Calculated properties

| formula | space group | system | functional | frequency of the lowest Γ-point optical mode (negative values denote imaginary frequencies) [cm^-1] |
|---|---|---|---|---|
| InBSb2 | #115 | +1% uniaxial strain along [100] | PET-OMat-S (machine-learned potential) | 30.67 |
| RuPd2NiGe2 | #115 | +0.5% uniaxial strain along [001] | GGA-PBEsol | 82.85 |